First-principles data

monoclinic TlH2PO4 (P21)
functional: r²SCAN+rVV10
calculated density: 4.96 g/cc
decomposition energy ΔEd (compound minus competing phases): 6 meV per atom
cohesive energy per atom: 4.43 eV atom⁻¹
experiment: TlH2PO4 (phase not stated): density = 4.726 g/cm³ (monoclinic)

monoclinic Na4Ni3InO8 (C2/m)
functional: r2SCAN
calculated density: 5.08 g/cc
decomposition energy ΔEd (compound minus competing phases): 63 meV per atom
cohesive energy per atom: 4.17 eV atom⁻¹
N(EF): 0.28 per eV per atom